DFT results

Task: estimate the DFT (r2SCAN) result for NiMnO₂(OH) (#36).
Answer: heat of formation -1.54 eV/atom

Q: What does hybrid DFT (HSE06) give for AgZnGaS3 (Cm)?
A: The electron complexity factor (HSE06) is 1, the minimum eigenvalue of the electron effective mass tensor at the HSE06 level is 0.19 m₀, the largest principal electron effective mass (HSE06) is 0.24 m₀, the minimum vertical separation between the two lowest conduction bands near the CBM (HSE06) is 1.63 eV, the assured electron Fermi-surface complexity factor Nv*K* at the HSE06 level is 1 and the assured HSE06 electron DOS effective mass is 0.21 m₀.

Task: estimate the r2SCAN, intrinsic part, bands filled at 300 K result for Ta₃AlC (#63).
Answer: intrinsic spin Hall conductivity calculated with r²SCAN -976 ħ/e S/cm and unconventional spin Hall conductivity (r²SCAN, spin polarisation along the spin flow) 129 ħ/e S/cm

Task: estimate the HSE06, of the electrons alone, at long wavelengths result for Sr₃La₄O₉ (#9).
Answer: birefringence 0.010 and refr. index 1.988

Q: What does GW (G0W0 from r2SCAN) give for BaTe₄O₉ (#15) (start: r²SCAN)?
A: The theoretical band-gap energy is 4.96 eV.

Q: What does DFT (r2SCAN) give for Cr₂Ta₂O₁₁ (#166)?
A: The modulus of rigidity (G) is 33 GPa and the elastic modulus (E) is 77 GPa.

Q: What does DFT (r2SCAN) give for Ti₃ZnB₄ (#47)?
A: The B0 is 201 GPa.

Q: What does DFT (r2SCAN) give for scheelite-type barium tungstate (#88)?
A: The B0 is 63 GPa.
When BaWO4 (I41/a) is measured, the bulk modulus is 57 GPa.

Task: estimate the hybrid DFT (HSE06) result for YInN₂ (#33).
Answer: net magnetic moment μ 0.00 Bohr magnetons per atom

Task: estimate the DFT (r2SCAN) result for Mn₁₄FeGa (#65).
Answer: heat of formation -0.01 eV/atom

Task: estimate the DFT (r2SCAN) result for the BaCuSn₂ (1 1 0) surface (#63).
Answer: specific surface energy 0.60 J/m2

Task: estimate the DFT (r2SCAN) result for pyrochlore indium germanate.
Answer: In s-orbital character of the CBM 52.9 %

Q: What does r2SCAN with the gap of G0W0 from r2SCAN, with independent particles give for orthorhombic aluminum molybdate (gap: G0W0, wavelength: 193, period: 100, width: 30, height: 150)?
A: The n (film, λ = 193 nm) is 2.30 and the k (film, λ = 193 nm) is 0.00.

Task: estimate the Boltzmann equation in r2SCAN+rVV10 result for CuHg₂GaSe₄ (#121) (remark: without scattering by electrons).
Answer: lattice thermal conductivity anisotropy ratio κ_max/κ_min at 300 K (BTE, r2SCAN) 1.89, lattice thermal conductivity along the least conductive direction at 300 K (BTE, r2SCAN) 0.61 W/(m K) and average κ_lat (r2SCAN+vdW, 300 K) 0.97 W/(m K)

Q: What does r2SCAN+rVV10 give for Al4SbAs3 (P-43m)?
A: The mass per unit volume is 3.89 g/cc, the energy relative to the most stable decomposition products is 30 meV/atom and the cohesive energy per atom is 3.85 eV/atom.

Q: What does r2SCAN+D4 give for the (01-15) surface of Bi8S3 (R-3m)?
A: The WF is 4.04 eV.

Task: estimate the r2SCAN, harmonic result for Ti₂NiSi₂ (#12).
Answer: highest frequency in the r²SCAN phonon dispersion 473 cm⁻¹, lowest phonon frequency at cell-doubling wave vectors from r2SCAN (negative values denote imaginary modes) 65 cm⁻¹, upper-to-lower edge frequency ratio of the lowest phonon band gap (r2SCAN, 1 if no gap) 1.1 and CV per unit volume at 298 K (r²SCAN, harmonic) 2.573 MJ/(m³·K)

Task: estimate the hybrid DFT (HSE06) result for BiMoSbO₆ (#5).
Answer: theoretical lowest direct bandgap 3.47 eV, mass per unit volume 6.56 g/cc and energy relative to the most stable decomposition products 21 meV/atom

Q: What does vdW-DF-cx give for Hf2AuAl3 (R-3m)?
A: The volume is 17.1 A^3/atom.

Q: What does hybrid DFT (HSE06) give for CdIn₂GeN₄ (#121)?
A: The theoretical band-gap energy is 1.14 eV.

Q: What does hybrid DFT (HSE06) give for FeAlO₃ (#148) (temperature: 300)?
A: The τ_4ph⁻¹/τ_tot⁻¹ for heat-carrying phonons at T = 300 K (HSE06, Boltzmann equation) is 3.7 % and the phonon MFP at 50% of cumulative κL at 300 K from the HSE06 Boltzmann transport equation is 53.8 nm.

Q: What does strained cells' levels (r2SCAN, without spin-orbit coupling) give for Y₂ScN₃ (#164)?
A: The electron DP constant is 5.1 eV.

Task: estimate the Boltzmann equation in the hybrid HSE06 result for Cd₂ZnSe₂S (#8) (temperature: 300).
Answer: orientation-averaged phonon thermal conductivity at 300 K calculated with the HSE06 hybrid functional 7.85 W/(m K), HSE06 Boltzmann-transport lattice thermal conductivity κl along the poorest-conducting direction at 300 K 7.12 W/(m K), highest-to-lowest directional ratio of lattice thermal conductivity κl at 300 K obtained by solving the BTE with HSE06 1.17, average fractional linewidth Γ/ω at T = 300 K from the HSE06 phonon BTE 1.66 % and proportion of lattice thermal conductivity due to interband phonon tunnelling at 300 K (Boltzmann transport, HSE06) 0.94 %

Q: What does DFT (r2SCAN) give for Sc₂GaAs (#63)?
A: The electrical resistivity of a square nanowire 8 nm wide at 300 K (r2SCAN, with any SOC correction) is 42.4 μΩ cm, the τ_Drude (300 K, r2SCAN, SOC-corrected where applicable) is 17.3 fs, the phonon contribution to the resistivity at 77 K from Ziman's formula with the r2SCAN functional and any spin-orbit coupling (SOC) correction is 4.50 μΩ cm, the plasma frequency ωp (r²SCAN, with any spin-orbit correction) is 2.85 eV, the temperature coefficient of resistivity (TCR) due to electron-phonon scattering at 300 K is 0.373 % per K and the resistivity anisotropy ρ_max/ρ_min (r2SCAN, with any spin-orbit correction) is 4.49.